Calculated properties

1. ordered Hf0.5Zr0.5VSe4 in P2/m, pressure: 3 GPa: rev-vdW-DF2 computed energy band gap 0.00 eV
2. VNO2F6 in Cmmm, pressure: 1 GPa: DFT-LDA V/N 10.2 Å3/atom
3. carbon disulfide (CS2) in P42/mnm, pressure: 0.5 GPa: r2SCAN+D3(BJ) V/N 25.0 Å3/atom
4. AuNb in P4/mmm, (001) plane strained biaxially by +1%: HISS DOS within ~0.2 eV of E_F 0.506 states/eV per atom, mean magnitude of the group velocity on the Fermi surface 7.289 10⁵ m/s, strain energy E_s 3.731 meV atom⁻¹, mean in-plane stress (negative in compression) 3.193 GPa
5. Mo2AgLuO8 in P-3m1: r2SCAN meta-GGA V/N 16.4 Å3/atom
6. B7NP6 in I-4m2, (001) plane strained biaxially by +1.5%: HSE06 hybrid DFT computed minimum direct energy gap 1.359 eV
7. aluminum arsenate (AlAsO4) in C2221, (001) plane strained biaxially by -2%: HSE06+BSE binding energy E_b of the lowest-energy direct exciton 1.712 eV, refractive index n at 589 nm with electron-hole interaction 1.635 [measured: unstrained AlAsO4 (trigonal, P3121): refractive index 1.596 (at 589.6 nm)]
8. AgY2Mg in Fm-3m: r2SCAN meta-GGA ρ 5.017 g cm⁻³, average nearest-neighbor distance 3.218 Å, a 7.431 Å, shortest Ag nearest-neighbor distance 3.218 Å